According to vdW-DF3-opt2, N4Sc3Zr2(10-11) surface [R-3m] (film thickness 11.0 Å) has an E_vac − EF of 3.85 eV.

At the DFT-HSE06 level, In6YZr5(001) surface [Immm] (film thickness 13.4 Å) shows an E_vac − EF of 3.96 eV.

At the rVV10 level, a sheet of V2CrS6 [C2/m] (1 layer) shows an E_vac − EF of 5.72 eV.

At the DFT-r2SCAN level, CFe2(010) surface [Pbcm] (film thickness 7.3 Å) shows an E_vac − EF of 4.81 eV.

At the r2SCAN+rVV10 level, Al7Ti3(110) surface [C2/m] (film thickness 11.2 Å) shows an E_vac − EF of 4.08 eV.

At the DFT-HSE06 level, BaGeNi2(10-10) surface [P6_3/mmc] (film thickness 10.7 Å) shows an E_vac − EF of 2.89 eV.

At the r2SCAN+SOC level, Ag3AuIn8(111) surface [Pm-3m] (film thickness 11.4 Å) (remark: doubtful) shows an E_vac − EF of 4.13 eV.

At the DFT-HSE06 level, NiRu6Ta5(001) surface [Immm] (film thickness 6.4 Å) shows an E_vac − EF of 4.85 eV.